Q: What does r2SCAN+rVV10 give for Sn6SbAs2Te3 (space group C2/m, No. 12)?
A: The wavelength (dip in reflectance) is 530 nm and the reflectance (dip in reflectance) is 71 %.